r2SCAN meta-GGA run on Ac₂MgGa₇ in P-4m2, no. 115 finished: heat of formation = -0.54 eV/atom
r2SCAN+rVV10 run on Tl₂Ca(CO₃)₂ in R-3m, no. 166 finished: heat of formation = -1.81 eV/atom
r2SCAN meta-GGA run on CoGa₄ in R-3m, no. 166 finished: heat of formation = -0.07 eV/atom
r2SCAN meta-GGA run on Y2Rh3CuSi4 in P-4m2 finished: heat of formation = -0.95 eV/atom
r2SCAN meta-GGA run on BaZnGa in P-6m2, no. 187 finished: heat of formation = -0.37 eV/atom
r2SCAN+U run on Ni₂Fe₃Nb(PO₄)₆ in R3, no. 146 finished: heat of formation = -2.26 eV/atom
r2SCAN+rVV10 run on AgInTiTe₃ in P2₁/m, no. 11 finished: heat of formation = -0.47 eV/atom
r2SCAN meta-GGA run on Pd₅Pt₂Au₅ in C2/m, no. 12 finished: heat of formation = -0.05 eV/atom
r2SCAN meta-GGA run on Sc₄PdZnGa₂ in R-3m, no. 166 finished: heat of formation = -0.68 eV/atom
r2SCAN meta-GGA run on τ-Ni₂₀AlB₁₄ finished: heat of formation = -0.28 eV/atom
r2SCAN+rVV10 run on Y₂ThUAs₄ in P2/m, no. 10 finished: heat of formation = -1.61 eV/atom
r2SCAN meta-GGA run on Tm₂Mn₃Si₅ in P4/mnc, no. 128 finished: heat of formation = -0.59 eV/atom
r2SCAN meta-GGA run on Y₃NiB₇ in Cmcm, no. 63 finished: heat of formation = -0.55 eV/atom
r2SCAN meta-GGA run on LaNpSn₆ in P4/mmm, no. 123 finished: heat of formation = -0.47 eV/atom
r2SCAN meta-GGA run on CaCu₈In₃ in R3m, no. 160 finished: heat of formation = -0.10 eV/atom
r2SCAN meta-GGA run on La₂Rh₄InSn₃ in P-4m2, no. 115 finished: heat of formation = -0.78 eV/atom
r2SCAN meta-GGA run on YSc2 in Cm finished: heat of formation = 0.05 eV/atom
r2SCAN+rVV10 run on Tl₅Mg₃Cl₁₂ in P-62m, no. 189 finished: heat of formation = -1.62 eV/atom
r2SCAN meta-GGA run on LuNiGa₂ in Cmcm, no. 63 finished: heat of formation = -0.68 eV/atom
r2SCAN meta-GGA run on RhIr₆Pt in P4/mmm, no. 123 finished: heat of formation = 0.04 eV/atom
r2SCAN+rVV10 run on V₂Se₃S in Pm, no. 6 finished: heat of formation = -0.90 eV/atom
r2SCAN meta-GGA run on Mn₂SnS₄ in Fd-3m, no. 227 finished: heat of formation = -0.80 eV/atom
r2SCAN meta-GGA run on Na₂BaTiO₄ in I-42m, no. 121 finished: heat of formation = -2.73 eV/atom
r2SCAN meta-GGA run on Sc2TiIn in Ama2 finished: heat of formation = -0.30 eV/atom
r2SCAN meta-GGA run on Ti2ON in P4/mmm finished: heat of formation = -2.24 eV/atom
r2SCAN meta-GGA run on orthorhombic silver tantalate finished: heat of formation = -2.23 eV/atom
r2SCAN meta-GGA run on Ba₄PdIn in C2/c, no. 15 finished: heat of formation = -0.40 eV/atom
r2SCAN meta-GGA run on CrMn₄Ga in C2/m, no. 12 finished: heat of formation = -0.08 eV/atom
r2SCAN+rVV10 run on TlCeS₂Cl in P2₁/m, no. 11 finished: heat of formation = -1.63 eV/atom
r2SCAN meta-GGA run on BaNiRhGe₂ in I-4m2, no. 119 finished: heat of formation = -0.61 eV/atom
r2SCAN+rVV10 run on PaS₂Cl in Cmcm, no. 63 finished: heat of formation = -1.88 eV/atom
r2SCAN+rVV10 run on K₃LaY₂Se₆ in C2/m, no. 12 finished: heat of formation = -2.07 eV/atom